formula  symmetry  functional  result
La₈IrAl₂  C2/m  r²SCAN  elastic constant (C11) 59.2 GPa; elastic constant (C12) 29.7 GPa; elastic constant (C13) 30.3 GPa; elastic constant (C22) 67.6 GPa; elastic constant (C23) 34.3 GPa; elastic constant (C33) 71.9 GPa
SrSnTeSe  Pmm2  r²SCAN+rVV10  elastic constant (C44) 7.7 GPa; elastic constant (C55) 34.1 GPa; elastic constant (C66) 11.4 GPa
La4Pt3Cu  Pm  r²SCAN  elastic constant (C11) 103 GPa; elastic constant (C12) 73.2 GPa; elastic constant (C13) 60.3 GPa; elastic constant (C22) 106 GPa; elastic constant (C23) 63.8 GPa; elastic constant (C33) 100 GPa
LaMgB5O10  P21/c  r²SCAN  elastic constant (C44) 99.1 GPa; elastic constant (C55) 84.6 GPa; elastic constant (C66) 99.2 GPa; elastic constant (C15) 41.7 GPa; elastic constant (C25) 5.6 GPa; elastic constant (C35) 3.7 GPa
Sc₄Mg₃Zr  P4/mmm  r²SCAN  elastic constant (C11) 107 GPa; elastic constant (C12) 11.2 GPa; elastic constant (C13) 48.5 GPa; elastic constant (C33) 65.7 GPa; elastic constant (C44) 58.0 GPa; elastic constant (C66) 20.2 GPa
Ti₆C₃N₂  C2/m  r²SCAN  elastic constant (C44) 170 GPa; elastic constant (C55) 177 GPa; elastic constant (C66) 167 GPa; elastic constant (C15) -0.8 GPa; elastic constant (C25) 5.4 GPa; elastic constant (C35) -0.4 GPa
W₃CrB₃  Cmcm  r²SCAN  elastic constant (C44) 195 GPa; elastic constant (C55) 273 GPa; elastic constant (C66) 266 GPa
BaPt₂In₅  Immm  r²SCAN  elastic constant (C44) 31.5 GPa; elastic constant (C55) 33.0 GPa; elastic constant (C66) 44.2 GPa
SnSi₂₃  Pm3̄n  r²SCAN  elastic constant (C11) 142 GPa; elastic constant (C12) 53.8 GPa; elastic constant (C44) 53.3 GPa
C18H10Cl8CuF4N2S2  P-1  r²SCAN+rVV10  elastic constant (C24) 2.2 GPa; elastic constant (C25) -2.4 GPa; elastic constant (C26) -2.2 GPa; elastic constant (C34) 4.3 GPa; elastic constant (C35) 2.6 GPa; elastic constant (C36) 2.4 GPa
La₈CN₃  C2/m  r²SCAN+rVV10  elastic constant (C11) 101 GPa; elastic constant (C12) 33.3 GPa; elastic constant (C13) 18.9 GPa; elastic constant (C22) 93.0 GPa; elastic constant (C23) 20.1 GPa; elastic constant (C33) 71.0 GPa
C9H9N5O3  Cc  r²SCAN+rVV10  elastic constant (C46) -0.6 GPa
Bi₃AsTe₃  P2₁/m  r²SCAN+rVV10  elastic constant (C46) -1.0 GPa
Cs₂Cu(SeO₄)₂·4H₂O  P2₁/c  r²SCAN  elastic constant (C11) 36.9 GPa; elastic constant (C12) 11.6 GPa; elastic constant (C13) 15.3 GPa; elastic constant (C22) 30.5 GPa; elastic constant (C23) 20.8 GPa; elastic constant (C33) 40.7 GPa
La₅B₂N₆  C2/m  r²SCAN  elastic constant (C44) 62.5 GPa; elastic constant (C55) 86.6 GPa; elastic constant (C66) 61.8 GPa; elastic constant (C15) -4.3 GPa; elastic constant (C25) -1.5 GPa; elastic constant (C35) 13.8 GPa
Ba₃Sc₂HfO₉  P3̄m1  r²SCAN  elastic constant (C11) 229 GPa; elastic constant (C12) 87.3 GPa; elastic constant (C13) 99.1 GPa; elastic constant (C33) 215 GPa; elastic constant (C44) 80.0 GPa; elastic constant (C14) -15.4 GPa
Ca(H₂SO₄)₂(HSO₄)₂  P1̄  r²SCAN+rVV10  elastic constant (C44) 10.5 GPa; elastic constant (C55) 12.8 GPa; elastic constant (C66) 18.6 GPa; elastic constant (C14) -0.5 GPa; elastic constant (C15) 2.7 GPa; elastic constant (C16) 4.3 GPa
C₁₀H₈MnN₆O₄S₂  P1̄  r²SCAN+rVV10  elastic constant (C45) 1.1 GPa; elastic constant (C46) 1.3 GPa; elastic constant (C56) 0.6 GPa
Nb₄GaC₃  P6₃/mmc  r²SCAN  elastic constant (C11) 442 GPa; elastic constant (C12) 135 GPa; elastic constant (C13) 145 GPa; elastic constant (C33) 358 GPa; elastic constant (C44) 165 GPa
Ca₄TbO(BO₃)₃  Cm  r²SCAN  elastic constant (C11) 179 GPa; elastic constant (C12) 70.1 GPa; elastic constant (C13) 85.6 GPa; elastic constant (C22) 183 GPa; elastic constant (C23) 71.8 GPa; elastic constant (C33) 169 GPa
ordered CdSn₀.₅Ge₀.₅As₂  I4̄  r²SCAN+rVV10  elastic constant (C16) 0.2 GPa
C16H28Cl2N4PdS2  P-1  r²SCAN+rVV10  elastic constant (C44) 3.8 GPa; elastic constant (C55) 3.4 GPa; elastic constant (C66) 7.9 GPa; elastic constant (C14) -0.5 GPa; elastic constant (C15) -2.1 GPa; elastic constant (C16) -5.4 GPa
C₁₆H₁₄Cu₂I₂S₂  P1̄  r²SCAN+rVV10  elastic constant (C44) 3.7 GPa; elastic constant (C55) 5.3 GPa; elastic constant (C66) 9.1 GPa; elastic constant (C14) -1.1 GPa; elastic constant (C15) 0.4 GPa; elastic constant (C16) -0.2 GPa
BaSrGaGeN  P2₁/m  r²SCAN+rVV10  elastic constant (C44) 31.9 GPa; elastic constant (C55) 31.4 GPa; elastic constant (C66) 28.8 GPa; elastic constant (C15) 2.5 GPa; elastic constant (C25) -1.1 GPa; elastic constant (C35) 12.1 GPa
Ba₂TiSe₃S  Immm  r²SCAN+rVV10  elastic constant (C11) 107 GPa; elastic constant (C12) 40.0 GPa; elastic constant (C13) 33.5 GPa; elastic constant (C22) 106 GPa; elastic constant (C23) 25.5 GPa; elastic constant (C33) 104 GPa
ordered Ta₂.₅Nb₀.₅C₂  C2/m  r²SCAN  elastic constant (C46) -31.0 GPa
SmZn  Pm-3m  r²SCAN  elastic constant (C11) 80.4 GPa; elastic constant (C12) 44.7 GPa; elastic constant (C44) 37.9 GPa
C5H8S2  P21/c  r²SCAN+rVV10  elastic constant (C46) 2.6 GPa
MgCo4O8  C2/m  r²SCAN+U  elastic constant (C11) 332 GPa; elastic constant (C12) 94.4 GPa; elastic constant (C13) 41.3 GPa; elastic constant (C22) 343 GPa; elastic constant (C23) 44.9 GPa; elastic constant (C33) 128 GPa
PdAs₂O₆  Pmna  r²SCAN  elastic constant (C44) 13.7 GPa; elastic constant (C55) 6.4 GPa; elastic constant (C66) 21.3 GPa
La₂C₂Te  C2/c  r²SCAN  elastic constant (C44) 23.2 GPa; elastic constant (C55) 39.4 GPa; elastic constant (C66) 56.6 GPa; elastic constant (C15) -2.6 GPa; elastic constant (C25) -18.8 GPa; elastic constant (C35) 17.6 GPa
wurtz-kesterite Ag₂FeSiS₄  -  r²SCAN  elastic constant (C46) -1.1 GPa